Computed values

- transition state for oxygen diffusion into Si-terminated tetragonal WSi2(112), weakest-bound O_ads of 4 per cell (4.8 atoms nm⁻²), between its minimum-energy sites on the surface and in the first 2.15 Å below, coadsorbates staying on the surface: rev-vdW-DF2 (remark: the saddle leads to a state with another adatom moved) O z-coordinate relative to the top atoms of the clean slab (positive towards vacuum) -0.91 Å, r(O···O) to the closest other O in the layer 2.61 Å
- oxygen atom adsorbed on the Si termination of PtSi(011), in the b < a < c setting, O surface density 1.3 atoms/nm², global-minimum site: rev-vdW-DF2 (remark: metastable, as a structure with a displaced host atom lies lower) O z-coordinate relative to the top atoms of the clean slab (positive towards vacuum) 1.56 Å, nearest O–Si separation 1.56 Å, Bader net atomic charge Q(O) -1.29 e
- atomic O on the Si-terminated C49-TiSi2(021) surface, axes a < c < b, 1.2 O atoms/nm², most stable site: rev-vdW-DF2 (remark: the real surface would probably be partly covered by its own adatoms) O z-coordinate relative to the top atoms of the clean slab (positive towards vacuum) 0.35 Å, nearest O–Si separation 1.71 Å, nearest O–Ti separation 2.11 Å, Bader net atomic charge Q(O) -1.40 e